Computed values

tetragonal ZrO2 [P4_2/nmc], boron hopping between interstitial positions, q = +3 / hybrid DFT (HSE06) (remark: With this defect the whole of the smaller supercell can distort from the tetragonal structure, and fall in r2SCAN by 0.2 eV) / migration energy in the (0 0 1) plane 1.13 eV
AgInxAl1−xTe2 (x = 0.5) [I-42d], statistically disordered mixed crystal / hybrid DFT (HSE06) / computed fundamental gap including spin–orbit effects 1.30 eV / computed band gap bowing parameter 0.34 eV
(1 0 -1) C3H6N7NaO2 surface [C2/c], half a layer of Na termination above N, from the bulk band edges / r2SCAN+rVV10 / ionization potential 6.5 eV
(3 1 0) Ni2DyB2 surface [C2/c], NiB2 termination above Dy / DFT (r2SCAN) / vertical relaxation of surface boron (negative towards the centre of the slab) -0.13 angstrom / vertical relaxation of surface nickel (negative towards the centre of the slab) -0.16 angstrom
InAuS [P2_1/c], hydrogen interstitial / r2SCAN with HSE06 band edges (remark: further charges may be stable) / (-/+) CTL above the VBM 1.27 eV / (-/+) CTL below the CBM 0.12 eV
Lu3Al5O12 [Ia-3d], O vacancy / r2SCAN with HSE06 band edges (remark: further charges may be stable) / (+/2+) CTL above the VBM 3.43 eV / (+/2+) CTL below the CBM 3.20 eV / (0/+) CTL above the VBM 3.93 eV / (0/+) CTL below the CBM 2.71 eV
(1 1 0) BeZn3Te4 surface [P-43m], Te termination above 2 Zn and, on the other side, ZnBeTe2 termination above Te / r2SCAN+rVV10 / γ_avg 0.46 J/m^2 / E_CBM − ESS (lowest unoccupied surface state) 0.16 eV / directionally averaged mean tensile surface stress f 0.3 N/m
InAl3As4 [P-43m], Al vacancy / hybrid DFT (HSE06) / (+/3+) CTL above the VBM 0.46 eV / (+/3+) CTL below the CBM 1.72 eV / (-/+) CTL above the VBM 0.82 eV / (-/+) CTL below the CBM 1.36 eV / (2-/-) CTL above the VBM 0.94 eV / (2-/-) CTL below the CBM 1.23 eV
(1 1 0) InSb-I surface, InSb termination above InSb / r2SCAN+rVV10 / computed E_gap at the surface 0.11 eV
(1 0 -1) C30H28Co2N6O10 surface [P-1], H (out of CH2) termination above 3 H (out of C2H3O), C2H2 (out of C3H3), C, 2 N (out of CoHN2), 2 C (out of C2O), CO (out of CNO), 2 H, C (out of CH), H, H, O, H, CH, half a layer of H, CN (out of CNO), C2O, CoHN2, C, C3H2 (out of C3H3) and C2H3O, from the bulk band edges / hybrid DFT (HSE06) / CBM depth below vacuum 1.7 eV
PtVTe5 [Cmcm] / r2SCAN+rVV10 / single-layer thickness (outermost atoms, center to center) 4.36 angstrom / interlayer distance in the bulk crystal 6.57 angstrom / minimum interlayer atom–atom distance 3.90 angstrom
ZnHgS2 [Pmn2_1], thulium atom occupying a mercury lattice site, growth conditions giving the lowest defect formation energy / r2SCAN with HSE06 band edges / defect formation energy E^f for a mid-gap Fermi level 0.62 eV
Ge8Se7S [P-1], neutral Ge vacancy, site 2i at 0.09 0.22 0.12, Ge-rich / r2SCAN+rVV10 / E_f 1.3 eV
GaBiO3 [R-3] / r2SCAN+rVV10 / E_vac − E_CBM (monolayer) 0.94 eV / single-layer thickness (outermost atoms, center to center) 4.15 angstrom / relaxation strain of the exfoliated layer -0.7 % / interlayer distance in the bulk crystal 6.36 angstrom / minimum interlayer atom–atom distance 3.61 angstrom
OI-HfO2, hafnium vacancy defect, growth conditions giving the lowest defect formation energy / r2SCAN with HSE06 band edges / energy of formation for net charge -3 with the electron chemical potential at the VBM 12.20 eV / energy of formation for net charge -4 with the electron chemical potential at the VBM 14.30 eV
(1 1 1) MgTm2Se4 spinel surface, half a layer of Tm termination above Mg, from the bulk band edges / r2SCAN+rVV10 (remark: 4f levels left out) / CBM depth below vacuum 3.4 eV
GaInZnO4 [R3m], titanium atom occupying an indium lattice site, growth conditions giving the lowest defect formation energy / r2SCAN with HSE06 band edges (remark: further charges may be stable) / energy of formation for net charge +1 with the electron chemical potential at the VBM -2.21 eV / energy of formation for net charge 0 with the electron chemical potential at the VBM 0.59 eV
BiMg2O6P [Pnma], magnesium on the bismuth site / r2SCAN with HSE06 band edges / unpaired electron count at charge +1 0.00 / unpaired electron count at charge 0 1 / unpaired electron count at charge -1 0.00
(0 0 1) Pd3MgCa3 surface [Cmcm], half a layer of Mg termination above Pd / DFT (r2SCAN) / vacuum work function 3.2 eV
(1 0 1) BiNi2Y5 surface [I4/mcm], Y termination above Y and Ni and, on the other side, Y termination above Ni / DFT (r2SCAN) / γ_avg 1.07 J/m^2 / directionally averaged mean tensile surface stress f 0.6 N/m
antiperovskite SnCa3O, lithium atom occupying a calcium lattice site, growth conditions giving the lowest defect formation energy / r2SCAN with HSE06 band edges / energy of formation for net charge 0 with the electron chemical potential at the VBM 0.26 eV / energy of formation for net charge -1 with the electron chemical potential at the VBM 0.26 eV
(01-12) Mg2BaLi2Si2 surface [R-3m], Ba termination above Li / DFT (r2SCAN) / vacuum work function 2.1 eV
Nd3Ni2Sn7 [Cmmm], (010) surface, ending in half a plane of NdSn over 2 Sn / DFT (r2SCAN) / vertical relaxation of surface tin (negative towards the centre of the slab) -0.30 angstrom / vertical relaxation of surface neodymium (negative towards the centre of the slab) -0.34 angstrom
MnAl2Se3S [P1], (001) surface, ending in half a plane of Al over 2 Se, from the bulk band edges / hybrid DFT (HSE06) / CBM depth below vacuum 4.3 eV
KTbS2 [R-3m], P on S's site, in the growth that favours it most / r2SCAN+rVV10 with HSE06 band edges (remark: further charges may be stable) / defect formation energy E^f for a mid-gap Fermi level 1.36 eV
Li3SbO4 [P2/c], antimony on the lithium site, 2e (0, 0.07, 0.25) / r2SCAN with HSE06 band edges (remark: further charges may be stable) / zero-phonon energy for hole capture at a centre of charge +3 2.69 eV / relaxation energy E_rel (hole capture, initial charge +3) 1.55 eV / mean phonon energy ħω for hole capture at q = +3 66 meV / lower limit of the Huang-Rhys parameter for hole capture at q = +3 23.6 / classical activation energy for non-radiative capture of a hole by the defect with charge +3 0.21 eV / luminescence band maximum for radiative capture of a hole by the defect with charge +3 1.14 eV
(0 0 1) CuTbS2 surface [P2_1/c], half a layer of S termination above Cu / DFT (r2SCAN) / vertical relaxation of surface sulfur (negative towards the centre of the slab) -0.05 angstrom
LaxY1−xVO4 (x = 0.625) [I4_1/amd], statistically disordered mixed crystal / DFT (r2SCAN) / volume per atom 14 Å³/atom
alpha-Ge, substitutional arsenic dopant / hybrid DFT (HSE06) (remark: shallow levels aren't counted) / charge state stable across the entire band gap 1 e
diamond-cubic C, chlorine hopping between interstitial positions, q = -1 / RPA+ on HSE06's orbitals (remark: The program warned of excitonic_instability at the lowest form or on the highest hop, so an electronic state may not be the lowest; At the highest saddle the closed shell isn't the lowest electronic state; If the spin changes on the way, to 2 unpaired electrons, the barrier in r2SCAN could be as low as 2.56 eV; If the spin changes on the way, to 2 unpaired electrons, the barrier in HSE06 could be as low as 2.89 eV; HSE06's own value at that k-point differs by 0.39 eV from that with the cell's usual sampling, so the defect's levels disperse or its state differs; not checked against measurements) / 3D migration barrier 2.89 eV
2H-WSe2 [P63/mmc], Ge on Se's site, in the growth that favours it most / r2SCAN+rVV10 with HSE06 band edges / energy of formation for net charge +2 with the electron chemical potential at the VBM 2.93 eV / energy of formation for net charge +1 with the electron chemical potential at the VBM 2.47 eV / energy of formation for net charge 0 with the electron chemical potential at the VBM 2.20 eV / energy of formation for net charge -1 with the electron chemical potential at the VBM 2.67 eV / energy of formation for net charge -2 with the electron chemical potential at the VBM 3.76 eV
CaSrSi [Pnma], nitrogen atom occupying a silicon lattice site, growth conditions giving the lowest defect formation energy / r2SCAN with HSE06 band edges / defect formation energy E^f for a mid-gap Fermi level 1.18 eV